Simulation summary

According to DFT-PBE, the cesium mercury palladium chloride Cs2HgPdCl6 in I4/mmm, #139 has a formation energy per atom of -1.22 eV atom⁻¹.

According to r2SCAN+U, the chromium fluoride Cr5F12 in P-1, #2 has a formation energy per atom of -2.81 eV atom⁻¹.

At the DFT-r2SCAN level, the zinc beryllium nitride ZnBe2N2 in Pnma, #62 shows a formation energy per atom of -0.74 eV atom⁻¹.

At the DFT-PBE level, ThCO in C2/m shows a formation energy per atom of -1.97 eV atom⁻¹.

According to r2SCAN+rVV10, the cesium manganese sulfide Cs2MnS2 in Ibam, #72 has a formation energy per atom of -1.37 eV atom⁻¹.

At the DFT-PBE level, SiO(SO4) in C2/c, #15 shows a formation energy per atom of -1.68 eV atom⁻¹.

At the DFT-r2SCAN level, Sm2Ti2O5S2 in I4/mmm, #139 shows a formation energy per atom of -3.20 eV atom⁻¹.

At the r2SCAN+U level, the strontium chromium molybdenum oxide Sr2CrMoO6 in P2_1/c, #14 shows a formation energy per atom of -2.73 eV atom⁻¹.

According to r2SCAN+U, Sr2Co2O5 in C2 has a formation energy per atom of -2.03 eV atom⁻¹.

According to r2SCAN+rVV10, CaEuSi2P4 in I-4, #82 has a formation energy per atom of -0.81 eV atom⁻¹.

At the HSEsol level, Tl2MgSiTe4 in I-42m, #121 shows a formation energy per atom of -0.46 eV atom⁻¹.

According to r2SCAN+U+rVV10, TlFeF4 in P-62m has a formation energy per atom of -2.40 eV atom⁻¹.